Task: estimate the PBEsol+DMFT result for La2FeAlO6 [I4/m] (+3% biaxial strain in the (001) plane, other dimensions held) (remark: not the ground state).
Answer: largest paramagnetic-state d-shell local moment at long times 4.703 Bohr magnetons and max. d-shell μ_inst 4.730 Bohr magnetons

Task: estimate the PET-OMAD-S+D3(BJ) (machine-learned potential) result for monoclinic CuSe₃SrY [P2₁/m, #11].
Answer: bulk modulus K 55 GPa

Task: estimate the DFT (LDA) result for hexagonal Se₂Te₂WZr [P6̄m2, #187].
Answer: average DOS within approximately ±0.2 eV of the Fermi level 0.633 states/eV per atom

Q: What does MACE-MPA-0 (machine-learned potential) give for tetragonal AuMgSc₂ [P4/mmm, #123]?
A: The atomic volume is 21 A^3/atom.